Calculated properties

At the r2SCAN level, Ir<sub>2</sub>VTa (P4/mmm) shows an avg. Bader vol. (Ta) of 13.0 Å³, an avg. Bader vol. (V) of 8.8 Å³ and an avg. Bader vol. (Ir) of 18.6 Å³.
At the r2SCAN level, NbRb<sub>3</sub>F<sub>7</sub> (Cm) shows an avg. Bader vol. (Rb) of 26.3 Å³, an avg. Bader vol. (Nb) of 10.6 Å³ and an avg. Bader vol. (F) of 16.0 Å³.
According to r2SCAN, AlAgMg<sub>6</sub>Ba<sub>2</sub> (R-3m) has an avg. Bader vol. (Ba) of 35.0 Å³, an avg. Bader vol. (Mg) of 15.2 Å³, an avg. Bader vol. (Ag) of 65.4 Å³ and an avg. Bader vol. (Al) of 70.6 Å³.
At the r2SCAN level, AuPd<sub>3</sub>La<sub>2</sub>Si<sub>4</sub> (P-4m2) shows an avg. Bader vol. (La) of 20.8 Å³, an avg. Bader vol. (Pd) of 20.2 Å³, an avg. Bader vol. (Au) of 22.3 Å³ and an avg. Bader vol. (Si) of 15.5 Å³.